Calculated properties

When the reaction O-H* + Mo(NtBu)2(NMe2)2 → O-Mo(NtBu)2(NMe2)* + HNMe2 (Mo(NtBu)2(NMe2)2 = bis(tert-butylimido)bis(dimethylamido)molybdenum) at a full inhibitor layer of butylphosphonic acid (bound by BuPO3H2 + OH* → PC4H10O3* + H2O; 5.4 per nm²), less one molecule per cell, on amorphous Al2O3 with 7.2 OH/nm² (surface cell area 1.11 nm²) is calculated with ωB97M-V//r2SCAN+rVV10 (remark: not checked against measurements; from a constrained structure, not a true saddle; one patch of a glass that a learned potential made; the reference layer relaxed to a lower form; the slab has a lower form), the TS energy relative to separated reactants is 7.07 eV and the E_TS(inhibited) − E_TS(uninhibited), each at its best site is 8.32 eV.
When the reaction [C4H9S]* + AlMe2(OiPr) → Me* + [C4H9S]AlMe(OiPr)* (AlMe2(OiPr) = isopropoxodimethylaluminium) at a full inhibitor layer of butanethiol (bound by BuSH → C4H9S* + ½ H2; 5.7 per nm²), less one molecule per cell, on bare Ru(0001) surface (surface cell area 1.57 nm²) is calculated with rev-vdW-DF2//r2SCAN+rVV10 (remark: not checked against measurements; the top may be a constrained point on the way into the layer), the TS energy relative to separated reactants is -0.14 eV.